Simulation summary

crystal; space group; system; functional; result
orthorhombic CuO2Sr; -; Mg incorporated on the Cu sublattice (Mg_Cu), substitution level 1/8; optB88-vdW; density of states within about 0.4 eV of the Fermi energy 0.210 states/eV per atom
Co8N; Fm-3m; -; GGA-PBEsol; net magnetic moment μ 1.22 μ_B/atom
IrO4Ru; I41md; (100) face, 9.5 Å thin film; r2SCAN+rVV10; electron work function 5.79 eV
ordered Zr0.4Ti0.6C; R-3m; neutral C-site vacancy (V_C) (site 3 of 3), 40-site supercell, all Δμ = 0 relative to the elemental phases; GGA-PBEsol; formation enthalpy 0.93 eV
NaBiW2O8 (sodium bismuth tungstate); C2/m; -; HSE; ΔHf -1.99 eV atom⁻¹
FeNi6; I4/mmm; (100) face, 6.1 Å thin film; r²SCAN; net magnetic moment μ 1.10 μ_B/atom
Mg2Cd2Se3Te; C2; Cu substituting for Cd, 8.33% Cu; HSE; "theoretical largest gap near EF 1.402 eV; total magnetic moment per cell 1 μB; maximum local spin moment 0.374 μB"
S3Se5TaW3; P3m1; neutral W-site vacancy (V_W) (next to 3 S and 3 Se), 36 atoms/cell; HSE06+D3(BJ); density of states within about 0.4 eV of the Fermi energy 0.260 states/eV per atom